SiO$_{2}$ (C2, monoclinic) (biaxially strained by +2% in the (001) plane) was studied in Tersoff (force field), where its strain energy E$_{s}$ equals 4.506 meV per atom and its average in-plane stress (σ$_{xx}$ + σ$_{yy}$)/2 (tensile > 0) equals 1.955 GPa.
A nanosheet of ZrPtS$_{2}$Se$_{2}$ (+0.75% in-plane biaxial strain) was studied in PET-OMat-S (machine-learned potential), where its strain energy E$_{s}$ equals 0.957 meV per atom and its mean in-plane 2D stress (positive = tensile) equals 0.537 N/m.
Within PET-OMAD-S (machine-learned potential), InGaN2 (P3m1) (+3% biaxial strain in the (11-20) plane, other dimensions held) is found to have a strain energy E$_{s}$ of 25.05 meV per atom and an average in-plane stress (σ$_{xx}$ + σ$_{yy}$)/2 (tensile > 0) of 9.383 GPa.
KMgAs (P4/nmm, tetragonal) (biaxially strained by -1.5% in the (100) plane) was studied in PBE, where its strain energy E$_{s}$ equals 2.578 meV per atom and its average in-plane stress (σ$_{xx}$ + σ$_{yy}$)/2 (tensile > 0) equals -1.014 GPa.
Within PBEsol, PbGeSi$_{14}$ (P$\bar{4}$2m, tetragonal) (biaxially strained by +1% in the (100) plane) is found to have a strain energy E$_{s}$ of 1.772 meV per atom and an average in-plane stress (σ$_{xx}$ + σ$_{yy}$)/2 (tensile > 0) of 1.401 GPa.
Within PET-OMat-S (machine-learned potential), Au$_{3}$Cu$_{3}$Sn$_{2}$ (Amm2, orthorhombic) (+4.5% shear, axes [010] and [100]) is found to have a strain energy E$_{s}$ of 1.454 meV per atom and a τ of 0.594 GPa.
Within MACE-MPA-0 (machine-learned potential), LuTaO$_{4}$ (P2/c, monoclinic) (-0.75% uniaxial strain parallel to [100]) is found to have a strain energy E$_{s}$ of 0.361 meV per atom and a tension-positive uniaxial stress of -1.216 GPa.
Within PET-OMat-S (machine-learned potential), ScInN$_{2}$ (R$\bar{3}$m, rhombohedral) (biaxially strained by +2% in the (11$\bar{2}$0) plane) is found to have a strain energy E$_{s}$ of 10.87 meV per atom and an average in-plane stress (σ$_{xx}$ + σ$_{yy}$)/2 (tensile > 0) of 6.983 GPa.
Ba$_{2}$ZrTiO$_{6}$ (Fm$\bar{3}$m, cubic) (-1.2% uniaxial strain parallel to [001]) was studied in rigid-ion Morse (force field), where its strain energy E$_{s}$ equals 1.203 meV per atom and its tension-positive uniaxial stress equals -2.389 GPa.
Within r2SCAN, a sheet of HfSeTe (+2.4% biaxial strain in its plane) is found to have a strain energy E$_{s}$ of 11.20 meV per atom and a mean in-plane 2D stress (positive = tensile) of 1.713 N/m.
Within PET-OMAD-S+D3(BJ) (machine-learned potential), ScSbSeTe2 (P21/m) (-3% biaxial strain in the (001) plane) is found to have a strain energy E$_{s}$ of 11.25 meV per atom and an average in-plane stress (σ$_{xx}$ + σ$_{yy}$)/2 (tensile > 0) of -2.288 GPa.
A nanosheet of MoReS$_{4}$ (+0.8% in-plane biaxial strain) was studied in PBE, where its strain energy E$_{s}$ equals 1.118 meV per atom and its mean in-plane 2D stress (positive = tensile) equals 0.700 N/m.
SrSnO$_{3}$ (Imma, orthorhombic) (biaxially strained by -4.5% in the (001) plane) was studied in revPBE+D3, where its strain energy E$_{s}$ equals 45.98 meV per atom and its average in-plane stress (σ$_{xx}$ + σ$_{yy}$)/2 (tensile > 0) equals -12.71 GPa.
Zn$_{2}$SSe (P3m1, trigonal) (biaxially strained by -1.5% in the (0001) plane) was studied in PBE, where its strain energy E$_{s}$ equals 4.407 meV per atom and its average in-plane stress (σ$_{xx}$ + σ$_{yy}$)/2 (tensile > 0) equals -2.037 GPa.
Within MACE-MPA-0 (machine-learned potential), CoCu (R$\bar{3}$m, rhombohedral) (+1.5% uniaxial strain parallel to [11$\bar{2}$0]) is found to have a strain energy E$_{s}$ of 1.690 meV per atom and a tension-positive uniaxial stress of 3.058 GPa.
Within SevenNet-l3i5+D3(BJ) (machine-learned potential), WMoS2Se2 (Pm) (-1.5% biaxial strain in the (001) plane) is found to have a strain energy E$_{s}$ of 6.161 meV per atom and an average in-plane stress (σ$_{xx}$ + σ$_{yy}$)/2 (tensile > 0) of -3.698 GPa.
ReRu$_{3}$ (P6$_{3}$/mmc, hexagonal) (biaxially strained by +2.25% in the (10$\bar{1}$0) plane) was studied in PET-OMAD-S (machine-learned potential), where its strain energy E$_{s}$ equals 25.55 meV per atom and its average in-plane stress (σ$_{xx}$ + σ$_{yy}$)/2 (tensile > 0) equals 12.75 GPa.
As2Te3 (C2/m) (+1.6% uniaxial strain along [100], other dimensions held) was studied in PBEsol+D3, where its strain energy E$_{s}$ equals 1.490 meV per atom and its tension-positive uniaxial stress equals 1.005 GPa.
SnSi$_{4}$C$_{5}$ (P3m1, trigonal) (+2% uniaxial strain parallel to [0001]) was studied in GFN1-xTB (tight binding), where its strain energy E$_{s}$ equals 5.648 meV per atom and its tension-positive uniaxial stress equals 7.687 GPa.
TiSi2O6 (C222) (+3% shear strain between [001] and [100]) was studied in PET-OMat-S (machine-learned potential), where its strain energy E$_{s}$ equals 0.906 meV per atom and its τ equals 0.636 GPa.
Hg$_{6}$S$_{2}$SeTe$_{3}$ (Cm, monoclinic) (biaxially strained by +1% in the (001) plane) was studied in Stillinger-Weber (force field), where its strain energy E$_{s}$ equals 1.212 meV per atom and its average in-plane stress (σ$_{xx}$ + σ$_{yy}$)/2 (tensile > 0) equals 0.654 GPa.
alpha-BaSnP$_{2}$O$_{8}$ (ε = +2.4% along [001], all other strain components zero) was studied in r2SCAN+D3(BJ)-ATM, where its strain energy E$_{s}$ equals 3.322 meV per atom and its tension-positive uniaxial stress equals 3.090 GPa.
Within PET-MAD-S 1.6 (machine-learned potential), MgRu6As2P2 (Amm2) (+2% biaxial strain in the (001) plane) is found to have a strain energy E$_{s}$ of 10.69 meV per atom and an average in-plane stress (σ$_{xx}$ + σ$_{yy}$)/2 (tensile > 0) of 5.810 GPa.
Zr2SiPb (Pmn21) (-2% uniaxial strain along [010]) was studied in PBEsol, where its strain energy E$_{s}$ equals 2.727 meV per atom and its tension-positive uniaxial stress equals -2.167 GPa.
BiSb$_{3}$Se$_{2}$Te$_{4}$ (Cm, monoclinic) (biaxially strained by -0.8% in the (001) plane) was studied in MACE-MPA-0 (machine-learned potential), where its strain energy E$_{s}$ equals 0.440 meV per atom and its average in-plane stress (σ$_{xx}$ + σ$_{yy}$)/2 (tensile > 0) equals -0.264 GPa.
Sc$_{2}$HfO$_{5}$ (Cmc2$_{1}$, orthorhombic) (-1.2% uniaxial strain parallel to [100]) was studied in MACE-MPA-0 (machine-learned potential), where its strain energy E$_{s}$ equals 1.107 meV per atom and its tension-positive uniaxial stress equals -2.135 GPa.
Within PET-MAD-S 1.6 (machine-learned potential), NbWO$_{4}$ (Cmmm, orthorhombic) (biaxially strained by -1.6% in the (100) plane) is found to have a strain energy E$_{s}$ of 11.26 meV per atom and an average in-plane stress (σ$_{xx}$ + σ$_{yy}$)/2 (tensile > 0) of -10.54 GPa.
AlN (biaxially strained by +0.5% in the (0001) plane) was studied in r2SCAN+D3(BJ), where its strain energy E$_{s}$ equals 0.661 meV per atom and its average in-plane stress (σ$_{xx}$ + σ$_{yy}$)/2 (tensile > 0) equals 2.420 GPa.
Within EAM (force field), Pd2Au3Ag (C2/m) (-0.5% biaxial strain in the (001) plane) is found to have a strain energy E$_{s}$ of 0.575 meV per atom and an average in-plane stress (σ$_{xx}$ + σ$_{yy}$)/2 (tensile > 0) of -1.159 GPa.
Ga$_{2}$SbAs (P3m1, trigonal) (biaxially strained by +2% in the (0001) plane) was studied in PET-MAD-S 1.6 (machine-learned potential), where its strain energy E$_{s}$ equals 7.853 meV per atom and its average in-plane stress (σ$_{xx}$ + σ$_{yy}$)/2 (tensile > 0) equals 2.391 GPa.
Within PET-OMat-S (machine-learned potential), LaScFe4 (F-43m) (+1% uniaxial strain along [001]) is found to have a strain energy E$_{s}$ of 0.422 meV per atom and a tension-positive uniaxial stress of 0.856 GPa.
Within MACE-MPA-0+D3(BJ) (machine-learned potential), In2CrO6 (P-31m) (-1.5% uniaxial strain along [0001]) is found to have a strain energy E$_{s}$ of 1.112 meV per atom and a tension-positive uniaxial stress of -1.946 GPa.